DFT results

band alignment (HSE06, as a correction to r²SCAN) gives the (010) surface of ScHfTaO6 [Pbcn] (against: SiC) (remark: from the mean of two faces 0.5 eV apart; about 0.9 eV more on a face of like energy) a HSE06 hole injection barrier from cubic SiC of 1.45 eV.
band alignment (HSE06, as a correction to r²SCAN) predicts that the (010) surface of GdGaO3 [Pnma] (against: SiC) (remark: about 0.8 eV less on a face of like energy) has a HSE06 hole injection barrier from cubic SiC of 1.13 eV and a HSE06 barrier height min(Φe, Φh) from SiC (cubic) for the most stable surface orientation of 1.13 eV.